{"formula": "titanium nitride (TiN)", "sg": "#225", "case": "open step along [11-2] on the N-terminated (111) surface, unreconstructed, one layer high, from the vicinal (153) surface with terraces 4.5 Å wide, lowest-energy edge termination in PBEsol at midway chemical potentials, whose least coordinated atom is N with 3 neighbours, with 1 fewer N atom per period than the crystal and its terraces would have, for the Ti atom with 5 neighbours within 2.53 Å", "xc": "DFT-PBEsol", "displacement Δz from the ideal bulk site along the outward normal of the vicinal surface [Å]": -0.05, "average bond length change relative to bulk [%]": -2.0, "centroid of the occupied d-projected DOS with respect to EF [eV]": -3.50}
{"formula": "dissociation of adsorbed cyclo[CCCHCHCH] into cyclo[CCCCHCH]* and H* on Al/Ir-terminated IrAl(110)", "xc": "RPBE//rev-vdW-DF2", "remark": "not checked against measurements", "ΔrE for separately adsorbed species [eV]": 1.49}
{"formula": "unsaturated bond on a Si atom bonded to three other Si atoms, close to the interface of SiO2 on Si(001), model 3", "case": "0.8 Å into the Si from interface 2, total charge -1, reaction: Si-H + H in a bond of the channel → bare Si + H2", "xc": "HISS + transition-state theory with a kT/h prefactor", "remark": "one path at one site in one model; the bonds that change differ from those named; the reactants have a lower arrangement; the same calculation in HSE06 missed its lab check", "log₁₀ of the forward reaction rate (s⁻¹) including zero-point energy at 125 °C": 0.9, "log₁₀ of the forward reaction rate (s⁻¹) including zero-point energy at 400 °C": 6.0}
{"formula": "the reaction Mo(PhMe)2(g) + 14 H2O(g) → Mo(s) + 14 CO(g) + 22 H2(g)", "xc": "rev-vdW-DF2", "remark": "this method missed its lab check, putting depositions too far uphill", "electronic energy change of the reaction, ΔE [eV]": 23.40, "Gibbs reaction energy at 200 °C, all gases at 1 bar each [eV]": 5.32, "Gibbs reaction energy at 300 °C, all gases at 1 bar each [eV]": 2.54, "Gibbs reaction energy at 400 °C, all gases at 1 bar each [eV]": -0.29}
{"formula": "isolated neutral He–N atom pair", "case": "most stable electronic state found, E = 0 for the dissociated atoms", "xc": "scalar-relativistic CCSD(T)", "remark": "not checked against measurements", "interaction energy ΔE_int at 0.6 Å [eV]": 21.92, "interaction energy ΔE_int at 0.7 Å [eV]": 12.52, "interaction energy ΔE_int at 0.8 Å [eV]": 8.022, "interaction energy ΔE_int at 0.9 Å [eV]": 5.854, "interaction energy ΔE_int at 1 Å [eV]": 4.765, "interaction energy ΔE_int at 1.1 Å [eV]": 4.169}
{"formula": "C", "sg": "Fd-3m", "case": "Pt on C's site, charge -1, 3 unpaired electrons", "xc": "DFT-r2SCAN", "on-site IFC of Pt (isotropic) [eV/Å²]": 44.5}
{"formula": "amorphous SiO2 with 4.1×10¹⁴ OH/cm²", "case": "reaction O-H* + HfCp2Cl2 → O-Hf(C5H5)2Cl* + HCl (HfCp2Cl2 = dichlorobis(cyclopentadienyl)hafnium) at a full inhibitor layer of bis(dimethylamino)dimethylsilane (bound by SiMe2(NMe2)2 + H* → SiC4H12N* + C2H7N; 2.1 per nm²), less one molecule per cell,, at a gas pressure of 10 Pa, in a 1.45 nm² simulation cell", "xc": "transition-state theory on HSE06-D3(BJ)//r2SCAN+rVV10", "remark": "not checked against measurements; one patch of a glass that a learned potential made; the reference layer relaxed to a lower form; the slab has a lower form; with estimated vibrations", "log10(r_net / s⁻¹) per site at 150 °C, competing reactions neglected": -5.1, "log10(r_net / s⁻¹) per site at 250 °C, competing reactions neglected": -4.6, "log10(r_net / s⁻¹) per site at 350 °C, competing reactions neglected": -4.2}
{"formula": "copper (Cu)", "sg": "#225", "case": "pair of substitutional chlorine (replacing copper) and interstitial oxygen atoms, 108-atom host supercell, defects separated by 2.57 Å, no host atom adjacent to both, 5 copper atoms next to the oxygen", "xc": "DFT-r2SCAN", "minimum O-Cu distance [Å]": 1.91}
{"formula": "wurtzite gallium nitride", "case": "diffusion of the As_N-V_N complex, path: the lowest for long-range travel, charge +1", "xc": "DFT-PBEsol", "remark": "a rival form or path lies close; not checked against measurements", "volume of migration, defined as +∂Em/∂p [Å³]": 4.2, "strain derivative of the migration barrier for biaxial strain in the (001) plane (tensile positive) [meV/%]": -79, "(∂Em/∂ε)_min over orientations, uniaxial stress along [100], tension positive [meV/%]": -81, "(∂Em/∂ε)_max over orientations, uniaxial stress along [100], tension positive [meV/%]": 65}
{"formula": "perovskite BaTiO3 with 4 Hf for Ti in 8 formula units", "case": "one quasi-random cell, stress-free, space group Cc, pseudocubic axes a ≤ b ≤ c", "xc": "DFT-PBEsol", "remark": "the same calculation in r2SCAN+rVV10 missed its lab check; the cell is polar, so this may be a frozen ferroelectric's response", "frequency of the a-polarised soft phonon [cm⁻¹]": 99, "soft-mode frequency ωs in the b direction [cm⁻¹]": 144, "soft TO mode frequency for E ∥ c [cm⁻¹]": 144, "Δε_soft/ε_ion along a": 0.22, "relative contribution of the soft mode to the lattice dielectric constant along b": 0.21, "soft-mode dielectric strength normalised to the sum over all polar phonons (E ∥ c)": 0.21}
{"formula": "the reaction CH2OH* → CH2* + OH* on Si-terminated MnP-type RhSi(011) (axes b < a < c)", "xc": "harmonic transition-state theory on r2SCAN+rVV10//rev-vdW-DF2", "remark": "the same calculation in rev-vdW-DF2 missed its lab check on barriers", "log10 of the forward rate constant in s⁻¹ at 200 °C": 8.3, "log10 of the forward rate constant in s⁻¹ at 300 °C": 9.0, "log10 of the forward rate constant in s⁻¹ at 400 °C": 9.4, "log₁₀(k_−1/s⁻¹), reverse step, per site with θ = 1 for each reacting adsorbate, T = 300 °C": -2.6}
{"formula": "aqueous equilibrium [GaCl4]⁻ + Cl⁻ ⇌ [GaCl5]²⁻", "xc": "r2SCAN-D4/SMD//B3LYP-D4 with 12 explicit outer waters", "remark": "the same calculation in ωB97M-V/SMD missed its lab check; the method's mean absolute error on like measurements is 1.9 log units; a species often fell apart among outer waters", "base-10 logarithm of the binding constant K at 25 °C": -6.2}
{"formula": "the gas-phase reaction Ru(acac)2(cod) → Ru(acac)2 + cod", "case": "acac: acetylacetonato, cod: 1,5-cyclooctadiene", "xc": "r2SCAN-D4//PBE0-D3(BJ)", "remark": "not checked against measurements", "bond dissociation enthalpy (BDE) at 298 K [kJ mol⁻¹]": 234.9}
{"formula": "aqueous cleavage of the Al-O bond of Al(OH)2(H2O)-OSi(OH)3 (a cluster model of a silicate of Al) by acid hydrolysis with H3O⁺", "case": "hydrolysis in 1 M etchant with 3 extra explicit solvent waters", "xc": "r2SCAN-D4/SMD//B3LYP-D4", "remark": "this method missed its lab check; the change with temperature is unreliable; the metal has fewer neighbors than in many solids, so may react far more easily than its film; the metal may hold too few waters; ωB97M-V's barriers on metals are below measured ones; forms with a further bridge, which can be much lower, were left out", "log10 of the per-bond transition state theory rate in s⁻¹ at 80 °C in 1 M etchant": 7.2, "log10 of the per-bond transition state theory rate in s⁻¹ at 160 °C in 1 M etchant": 7.4}
{"formula": "surface reaction CH3O* → CH3* + O* on the Al-terminated γ-TiAl(110) surface", "xc": "optB88-vdW//rev-vdW-DF2", "remark": "the same calculation in rev-vdW-DF2 missed its lab check; the program warned about an electronic state", "forward activation barrier from the adsorbed reactant [eV]": 1.05}
{"formula": "monolayer HfSe2 on a polar monolayer of α-In2Se3-type Ga2Se3", "case": "1×1 on 1×1 cells, the polar layer strained to fit, the polar layer's dipole towards HfSe2, which lies on its fourfold side", "xc": "rev-vdW-DF2", "remark": "not checked against measurements; rough, as the gap is nearly or fully closed", "ΔEv (HfSe2 edge minus polar-layer edge) [eV]": -0.487, "valence band maximum of HfSe2 relative to the vacuum level below the polar layer [eV]": -6.505, "CBM offset ΔE_CBM of HfSe2 referenced to the polar layer [eV]": -1.018, "ECB of HfSe2 on the vacuum scale (zero in the vacuum beneath the polar layer) [eV]": -6.020}